Calculations on CH2N(CH)CH2_ads on platinum (111) with RPBE//rev-vdW-DF2 (remark: the same calculation in rev-vdW-DF2 missed its lab check) yield an energy of formation from CH4(g), NH3(g) and H2(g) of 5.08 eV. With HSE06, we obtain for an O vacancy holding one H in amorphous InGaZnO4 of low density (4.75 g/cm³) (mean over 5 sites with 2 In + 1 Ga around the site, Fermi level at the conduction band minimum, against ½O2 and ½H2) (remark: a learned potential made the glass; not checked against measurements; some of its traps are shallow in r2SCAN, and may ionise in a larger cell) a formation energy of the defect in the -1 charge state of 3.80 eV. Calculations on Rh(C2H5)F5_ads on rhodium (111) with optB88-vdW//rev-vdW-DF2 (remark: the same calculation in rev-vdW-DF2 missed its lab check; some starts fell apart, so it may be short-lived) yield a ΔEf [Rh(s), CH4(g), HF(g), H2(g) reference] of 2.67 eV. With rev-vdW-DF2, we obtain for cyclo-CCCH(O)CHCH adsorbed on Ir(211) (remark: this method missed its lab check) an energy of formation from H2O(g), CH4(g) and H2(g) of 5.48 eV. Calculations on SiF2CH3 on tetragonal MoSi2(112) with Si termination with r²SCAN+rVV10//rev-vdW-DF2 (remark: the same calculation in rev-vdW-DF2 missed its lab check) yield a formation energy w.r.t. CH4(g) + SiH4(g) + HF(g) + H2(g) of -3.40 eV. Calculations on Si(CH3)2_ads on tungsten (110) with rev-vdW-DF2 (remark: this method missed its lab check) yield an energy of formation from CH4(g), SiH4(g) and H2(g) of -0.80 eV. With r²SCAN, we obtain for an interstitial O2 molecule in a-InGaO with In:Ga = 3:1 (at a site beside a void where it rests at charge 0 as a triplet O2 molecule, with O bonded to In at 2.64 Å, and O bonded to In at 2.51 Å, In at 2.51 Å, Fermi level at the conduction band minimum, against O2 gas) (remark: a learned potential made the glass; not checked against measurements, and a related check on crystals missed; without dispersion; one site in one model; includes a lasting rearrangement of the glass) a formation energy of the defect in the -1 charge state of 0.23 eV and a formation energy of the defect in the -2 charge state of 0.00 eV. With r²SCAN+rVV10//rev-vdW-DF2, we obtain for CHNH2_ads on copper (111) (remark: the same calculation in rev-vdW-DF2 missed its lab check) an energy of formation from CH4(g), NH3(g) and H2(g) of 2.11 eV. Calculations on SiClOC(CH3)(CHC(CH3)(O)) adsorbed on Si-terminated MnP-type RhSi(011) (axes b < a < c) with RPBE//rev-vdW-DF2 (remark: the same calculation in rev-vdW-DF2 missed its lab check) yield a formation energy w.r.t. CH4(g), H2O(g), SiH4(g), HCl(g) and H2(g) of 3.98 eV. Calculations on C substituting for Si close to the interface between SiO2 and 4H-SiC(1-100) (1.1 Å into the 4H-SiC from interface 1, at a site bonded to 3 C + 1 O, Fermi level at the VBM of 4H-SiC, against graphite and Si) with HISS (remark: one site in one model; not checked against measurements) yield a formation energy, charge state +1 of 4.94 eV, a formation energy, charge state 0 of 5.11 eV, a formation energy, charge state -1 of 9.16 eV and a formation energy, charge state -2 of 13.02 eV. With optB88-vdW//rev-vdW-DF2, we obtain for MoN_ads on molybdenum (111) (remark: the same calculation in rev-vdW-DF2 missed its lab check) an E_form (ref. Mo(s), NH3(g), H2(g)) of -0.27 eV. With HISS, we obtain for fluorine incorporated in place of oxygen in the amorphous Ga2O3 network (O position with first-shell Ga at 1.90, 1.90, 1.98 Å in the undefected host, EF at the CB minimum, (1/2)F2 and (1/2)O2 as energy references) (remark: a learned potential made the glass; not checked against measurements; one site in one model) a formation energy of the defect in the +1 charge state of 0.84 eV and a formation energy of the defect in the -1 charge state of 0.17 eV. With r²SCAN+rVV10//rev-vdW-DF2, we obtain for atomic H adsorbed on Al-terminated θ-CuAl2(001) precovered with 21.9 Cu per nm² (surface cell area 1.46 nm²) (remark: the same calculation in rev-vdW-DF2 missed its lab check on clean surfaces; the surface itself rearranges; the layer rearranges into a lower form than its reference; an adsorbed state may be short-lived; the layer is metastable) an E_form (ref. H2(g)) of -0.24 eV and a ΔΔE_ads vs. clean surface (positive = weaker binding) of -0.17 eV. Calculations on Ru(CH2C(CH)CH2)(CO)3 adsorbed on Ru(0001) with r²SCAN+rVV10//rev-vdW-DF2 (remark: the same calculation in rev-vdW-DF2 missed its lab check; a ligand is bound by another atom than usual) yield a ΔEf [Ru(s), CH4(g), H2O(g), H2(g) reference] of 7.27 eV. Calculations on adsorbed SiClOC(CH3)(CHC(CH3)(O)) on CoSi2(111) with Si termination with optB88-vdW//rev-vdW-DF2 (remark: the same calculation in rev-vdW-DF2 missed its lab check) yield a formation energy w.r.t. CH4(g), H2O(g), SiH4(g), HCl(g) and H2(g) of 2.33 eV. With RPBE//rev-vdW-DF2, we obtain for AlCp adsorbed on Al/Ir-terminated IrAl(110) (remark: the same calculation in rev-vdW-DF2 missed its lab check) a formation energy (against AlCp(g)) of -2.67 eV and an E_form (ref. Al(s), CH4(g), H2(g)) of 4.56 eV.